First-principles data

the reaction H2O* + O* → 2 OH* on Al-terminated Al3Ta(110) by harmonic transition-state theory on optB88-vdW//rev-vdW-DF2 (remark: the same calculation in rev-vdW-DF2 missed its lab check on barriers) -> log10 of the forward rate constant in site⁻¹ s⁻¹ at 200 °C and unit coverages 11.0, log10 of the forward rate constant in site⁻¹ s⁻¹ at 300 °C and unit coverages 11.1, log10 of the forward rate constant in site⁻¹ s⁻¹ at 400 °C and unit coverages 11.2, log10 of the reverse reaction rate per site in s⁻¹ at unit coverages and 300 °C 4.8
CsCl-type SrCd, after r2SCAN structural relaxation by PBEsol + Boltzmann transport with a constant mean free path (remark: the same calculation in r2SCAN missed its lab check) -> 295 K ordinary Hall coeff. (low field, − for electrons, + for holes) 0.744 ×10⁻¹⁰ m³/C
β-Ga2O3(-201) slab in vacuum (8 cation layers, bulk space group C2/m), indexed with a = 12.2 Å, b = 3.0 Å, c = 5.8 Å, no adsorbates by one-shot HSE06 on r2SCAN+rVV10 orbitals and geometries (remark: this method missed its lab check; the k-mesh can miss a band edge) -> ionization energy from the bulk VBM averaged over both surfaces 9.19 eV
O2 adsorbed on bare Co(0001), coverage 1.19 per nm², reacted: split into 2 × O (on Co), 1 O-O bond opened by RPBE (remark: the same calculation in r2SCAN+rVV10 missed its lab check; other products may be lower) -> reactive adsorption energy relative to the gas-phase molecule (negative = exothermic) -4.57 eV
InGaZnO4 (P2/m, #10), complex formed by an O vacancy defect and a Li-for-Zn substitution, Ga and Zn ordered in rows, charge 0, spin 1/2, on the O site with 3 In and 1 Zn at a mean 2.12 Å, about Cs symmetry, nucleus: O with 1 Zn at 2.03 Å and 3 In at 2.13 to 2.19 Å, 3.94 Å from the atom with the most spin by PBEsol on HSE06 geometries (remark: this charge is never the stable one) -> ¹⁷O hyperfine coupling (Axx + Ayy + Azz)/3 -70.0 MHz, ¹⁷O axial hyperfine parameter b with A∥ = a + 2b -9.03 MHz, ¹⁷O quadrupole coupling constant 1.43 MHz, spin density integrated over the atom's Voronoi cell 0.067 electrons
the reaction SiI2OC(CH3)(CHC(CH3)(O))* → SiIOC(CH3)(CHC(CH3)(O))* + I* on Si-terminated NiSi2(111) by harmonic transition-state theory on RPBE//rev-vdW-DF2 -> log10 of the forward rate coefficient in s⁻¹ at 200 °C 6.4, log10 of the forward rate coefficient in s⁻¹ at 300 °C 7.5, log10 of the forward rate coefficient in s⁻¹ at 400 °C 8.3, log10 of the reverse reaction rate per site in s⁻¹ at unit coverages and 300 °C 5.0
CsCl-type IrAl(110) / 4 atomic planes of bcc Ta(110) / CsCl-type IrAl(110) junction, bottom/middle/top, surface cell ratio 4:6:4, ε_max = 3.1%, in-plane rotation of close-packed rows between adjacent crystals 16° (lower interface), 16° (upper interface) by PBEsol with spin–orbit coupling + Landauer transport (remark: the same calculation in r2SCAN missed its lab check on sharp joins of pure metals; an idealized interface) -> areal resistance 11.5 fΩ m², mean probability of electron backscattering at the interface 78.5 %, specific Landauer conductance (per unit area) 0.06845 ×10¹⁵ S/m²
Rh5Ge3 (Pbam, #55), structure optimized with r2SCAN, axes chosen so that b > a > c by HSE06 + Boltzmann transport with a constant mean free path (remark: the same calculation in r2SCAN missed its lab check) -> single-band carrier concentration at 295 K from the absolute value of the mean RH 8.57 ×10²² cm⁻³, Hall mobility at 295 K divided by the mean free path in nm 0.353 cm²/(V s)
amorphous hydrogenated silicon carbonitride (a-SiCN:H) containing 39 at.% hydrogen (Si36N22C28H54 model), reaction Si-H + HCl → Si-Cl + H2 of one molecule with one Si-H bond, attack at Si bearing 2 H and 2 C, leaving H attached to 1 Si, one 1.49 Å bond chosen as representative by transition-state theory on r2SCAN+rVV10 (remark: not checked against measurements; the glass is a bond-switching model; no tunnelling or back reaction) -> log₁₀ A (pre-exponential factor A in s⁻¹, with zero-point correction, 25 °C) 12.7, log₁₀ k (k in s⁻¹, from the reactant complex, 400 °C) 1.5, decadic logarithm of the rate in s⁻¹, normalised per bond, with the dissolved molecules in equilibrium with 1 bar of gas at 400 °C -1.3, log₁₀ A (pre-exponential factor A in s⁻¹, with zero-point correction, 400 °C) 12.7, log₁₀ k (k in s⁻¹, from the reactant complex, 900 °C) 6.4, decadic logarithm of the rate in s⁻¹, normalised per bond, with the dissolved molecules in equilibrium with 1 bar of gas at 900 °C 1.8
β-Si3N4(0001) slab terminated by 6.0 NH2 and 6.0 NH per square nanometer of surface, Cl atom (in AlCl2H5HfN3; bonded to Al) of the adsorbed product of the step Hf-N-H* + AlCl3 → Hf-N-AlCl2* + HCl (earlier: HfCl4 binds at N-H and loses Cl as HCl, then NH3 replaces the grafted group's Cl with NH2, releasing HCl (three times)), adsorbate coverage of 0.67 per nm² by HSE06 ΔSCF on r2SCAN+rVV10 geometries (remark: not checked against measurements; the product may have lower forms) -> EB(Cl 2p3/2) − EB(Cl 2p3/2, Cl bonded to Al in AlCl3 gas) -3.89 eV
aqueous-phase reaction of H2O with GeH2F-GeH3 (Ge cluster model) that breaks the Ge-Ge bond, extra explicit H2O: 3, medium: pure water, mechanism: associative by ωB97M-V/C-PCM//B3LYP-D4 (remark: this method missed its lab check; the change with temperature is unreliable; ωB97M-V's barriers for Ge and SiGe are far above those from measured etch rates) -> log10 of the Eyring rate constant per bond (s⁻¹) in pure water at 80 °C -12.6, log10 of the Eyring rate constant per bond (s⁻¹) in pure water at 160 °C -9.4
Sn on Si's site in free-standing monolayer MoSi2N4 by dielectric-dependent range-separated hybrid r2SCAN (remark: such values missed their lab check) -> (0/1-) CTL above the VBM 1.35 eV, (0/1-) CTL below the CBM 1.50 eV, vacuum-referenced (0/-1) charge transition level -4.68 eV
bare Si(100), with buckled dimers (p(2×2)), surface Si atom (bonded to 3 Si, and to N of the adsorbate; 0.2 Å below the adsorbate-free surface's top heavy atom) beside reacted SiMe3(NHSiMe3) (split into C3H9Si (on Si) and C3H10NSi (on Si)), coverage 0.85 per nm² by r2SCAN+rVV10 (remark: other products may be lower) -> shortest Si-Si bond distance 2.37 Å, largest bond length d(Si–Si) 2.45 Å, surface–adsorbate Si–N bond length 1.73 Å
fluorite-type LuH2, after r2SCAN structural relaxation by PBEsol + Boltzmann transport with a constant mean free path (remark: the same calculation in r2SCAN missed its lab check) -> single-band carrier concentration at 295 K from the absolute value of the mean RH 45.4 ×10²² cm⁻³, Hall mobility at 295 K divided by the mean free path in nm 0.0988 cm²/(V s)
the reaction CH3CC(O)CCHCHC* → CH2CC(O)CCHCHC* + H* on Ir(111) by optB88-vdW//rev-vdW-DF2 (remark: the same calculation in rev-vdW-DF2 missed its lab check) -> energy barrier for the surface reaction from the adsorbed initial state 0.35 eV
HfI4 adsorption complex on O-terminated TiN(111), with the O overlayer continuing the N sublattice at 1 ML and one third of its atoms bonded to H, undissociated, 1.08 molecules/nm² by r2SCAN+rVV10 (remark: an idealized termination) -> adsorbate net charge from Bader analysis 0.09 e, work function change upon adsorption 1.96 eV